Calculated properties

[PBE+D3] monoclinic Mg3Zn5S4Se4 (No. 6), +1.5% uniaxial strain parallel to [010]: harmonic average of the effective mass of holes over crystal directions = 0.421 m0
[vdW-DF-C09] rhombohedral KHV2O6 (No. 146) (remark: doubtful): harmonic average of the effective mass of holes over crystal directions = 4.029 m0
[DFT-PBEsol] orthorhombic Pt5Co3Al8 intermetallic (No. 47): magnetic moment per atom = 0.1 μB per atom
[PET-OMat-S (machine-learned potential)] trigonal Mg3Se2Te (No. 156), biaxially strained by +1.5% in the (0001) plane: cell volume per atom = 30 A^3/atom
[LDA (VWN)] niobium molybdenum selenide (NbMoSe4), isolated sheet, under an in-plane biaxial strain of +1.6%: density of electronic states g(E) within roughly 0.2 eV on either side of the Fermi level = 0.605 states/eV per atom
[PBE+D3(BJ)] 1T-titanium(IV) selenide (No. 164), under 1.5 GPa: a = 3.454 Å, length of lattice vector c = 5.766 Å, D_calc = 5.736 g/cm3, nearest-neighbor distance averaged over all atoms = 2.531 Å, shortest Se–X distance (X in the first shell) = 2.531 Å, d_max from Se to its first coordination shell = 2.531 Å [expt.: TiSe2 (CdI2 type, P-3m1) at ambient pressure: a = 3.541, c = 5.986 Å; TiSe2 (hexagonal, P-3m1) at ambient pressure: density = 5.26 g/cm³]
[DFT-PBE] rhombohedral NaBiS2 (sodium bismuth disulfide) (No. 166), biaxially strained by -0.5% in the (0001) plane (remark: without LO-TO splitting): ω_max(Γ) = 249 cm^-1
[HSE06@PBE] hexagonal ordered W0.75Mo0.25Se2 (No. 187), biaxially strained by -1% in the (0001) plane: calculated energy band gap = 1.2 eV